DFT results

According to r²SCAN, a configurationally random alloy of Hf₀.₅Al₀.₅B₂ in P6/mmm, no. 191 has a formation enthalpy of -0.5 eV per atom.
At the r2SCAN+U level, Eu₂Co(SO₄)₂(TeO₃)₂ in P-1, no. 2 shows a formation enthalpy of -2.0 eV per atom.
At the r²SCAN level, a configurationally random alloy of Ti₀.₁₂₅Hf₀.₈₇₅O₂ in P2₁/c, no. 14 shows a formation enthalpy of -3.7 eV per atom.
According to r²SCAN, a configurationally random alloy of GaP₀.₀₃₁N₀.₉₆₉ in F-43m, no. 216 has a formation enthalpy of -0.6 eV per atom.
At the r²SCAN level, a configurationally random alloy of Co₀.₇₄₆Pd₀.₂₅₄ in Fm-3m, no. 225 shows a formation enthalpy of 0.1 eV per atom.
According to r2SCAN+U, a configurationally random alloy of Sr₂V₀.₂₅Cr₀.₇₅O₄ in I4/mmm, no. 139 has a formation enthalpy of -2.9 eV per atom.
According to r²SCAN, a configurationally random alloy of RhMg₀.₅Ga₀.₅ in Pm-3m, no. 221 has a formation enthalpy of -0.7 eV per atom.
According to r²SCAN, Pd₁₃Te₃ in Fd-3m, no. 227 has a formation enthalpy of -0.2 eV per atom.